First-principles data

triclinic HfS2Br2 in P-1
functional: r2SCAN+rVV10
energy above hull: 18 meV/atom
cohesive energy: 4.48 eV/atom
density: 5.16 g/cm³
formation energy with spin-orbit coupling: -1.319 eV/atom

orthorhombic Ba2PdPtIn4 in Amm2, (001) slab, top layer Ba, then 2 In and Pt
functional: DFT-r2SCAN
work function: 2.18 eV

FeSi0.5Ti0.5 in Pm-3m, random alloy
functional: DFT-r2SCAN
energy of formation: -0.37 eV/atom

rhombohedral ordered CdTe0.8S0.2 in R3m, (11-20) slab, top layer Cd5Te4S, then Cd5Te4S
functional: r2SCAN+rVV10
surface energy: 0.33 J/m2

wurtzite BeO in P63mc, B on Be's site next to a vacancy of O
functional: DFT-r2SCAN
remark: B_Be–v_O can rearrange into a lower defect
binding energy (positive if they attract) (B_Be(+1) + v_O(+2) → B_Be–v_O(+3)): -1.20 eV
binding energy (positive if they attract) (B_Be(+1) + v_O(0) → B_Be–v_O(+1)): 0.22 eV
binding energy (positive if they attract) (B_Be(-1) + v_O(0) → B_Be–v_O(-1)): 1.65 eV

PdTe2 in Cmce, (001) surface, ending in Te over Pd
functional: r2SCAN+rVV10
outer atoms move out from slab middle (Te): -0.01 Å

Li3NbO4 in P2/c, C on O's site, site 4g at 0.27 0.39 0.5, in the growth that favours it most
functional: r2SCAN with HSE06 band edges
remark: further charges may be stable
formation energy with Fermi level at valence band top (charge -2): 10.71 eV

monoclinic Cu2Ga2Se3S in C2, Cu vacancy
functional: DD-RSH-CAM
transition level above valence band (0/-1): 0.05 eV
transition level below conduction band (0/-1): 2.03 eV